{"formula": "diamond cubic Si", "sg": "Fd-3m", "case": "Se on Si's site next to interstitial O, charge +1, spin 1/2, about Cs symmetry, nucleus: Si with 4 Si at 2.35 to 2.36 Å, 5.83 Å from the atom with the most spin, mean of 2 alike", "xc": "r2SCAN on HSE06 geometries", "remark": "probably depends on the cell's size; the isotropic part lacks core polarization", "A_iso(²⁹Si) [MHz]": -18.4, "²⁹Si dipolar hyperfine coupling T (A∥ = a_iso + 2T) [MHz]": -0.63}
{"formula": "hydroxylated m-ZrO₂(-111) at a bridging OH coverage of 4.5 nm⁻²", "case": "surface Zr atom (bonded to 6 O, and to N of the adsorbate; 1.3 Å below the adsorbate-free surface's top heavy atom) beside the adsorbed product of the step O-H* + O-Hf(NEtMe)3* → (O)2Hf(NEtMe)2* + HNEtMe (earlier: Hf(NEtMe)4 binds at O-H and loses NEtMe as HNEtMe), θ = 0.75 nm⁻²", "xc": "PBEsol ΔSCF on r2SCAN+rVV10 geometries", "remark": "its lab check passed, but had no case like this; its calibration, in a metal, may not carry over; the product may have lower forms; less sure for a transition metal in a compound", "Zr 3d5/2 binding energy (referenced to the vacuum level of the adsorbate-free surface, calibrated to one measured line) [eV]": 185.68}